First-principles data

Ir4NiY2Ge3 in P-4m2, No. 115 / r²SCAN / states at Fermi level with spin-orbit coupling: 0.53 per eV per atom
SnNi2Y in P63/mmc, No. 194 / r²SCAN / states at Fermi level with spin-orbit coupling: 0.56 per eV per atom
Al3Pt4MgSr2 in P-4m2, No. 115 / r²SCAN / states at Fermi level with spin-orbit coupling: 0.43 per eV per atom
MnPbAg2Br8 in P2/m, No. 10 / r2SCAN+U+rVV10 / states at Fermi level with spin-orbit coupling: 0.57 per eV per atom
ZrWMn in Imma / r²SCAN / states at Fermi level with spin-orbit coupling: 0.54 per eV per atom / cohesive energy with spin-orbit coupling: 5.55 eV/atom
In6HfSc in P4/mmm, No. 123 / r²SCAN / states at Fermi level with spin-orbit coupling: 0.31 per eV per atom
Hf3Zr3NiBi2 in P-62m / r²SCAN / states at Fermi level with spin-orbit coupling: 0.63 per eV per atom
YScAgAu in P4mm / r²SCAN / states at Fermi level with spin-orbit coupling: 0.60 per eV per atom
U2Th2N7 in Fd-3m, No. 227 / r²SCAN / states at Fermi level with spin-orbit coupling: 0.44 per eV per atom
La2SbTe in R-3m, No. 166 / r2SCAN+rVV10 / states at Fermi level with spin-orbit coupling: 0.45 per eV per atom
TlZnEr in P63/mmc, No. 194 / r²SCAN / states at Fermi level with spin-orbit coupling: 0.47 per eV per atom
TiHfSb in P4/nmm, No. 129 / r²SCAN / states at Fermi level with spin-orbit coupling: 0.61 per eV per atom